DFT results

Task: estimate the RPBE on r²SCAN geometries result for the recoil ejection of SiCl from the surface of chlorine-terminated silicon (111) surface with one Cl on each topmost atom (outward momentum normal to the surface imparted to the entire SiCl moiety, attached via 3 Si–Si bonds with its Si lying 2.06 Å beneath the topmost atom, 1.15 nm² simulation cell, 0 K) (remark: the same calculation in r2SCAN missed its lab check on differences between elements' cohesive energies).
Answer: unrelaxed binding energy of SiCl (cost of removal as a neutral unit, all atoms fixed) 5.08 eV